Si2CGe [P6_3mc] | LDA | DOS near EF (about ±0.2 eV) 0.184 states/eV per atom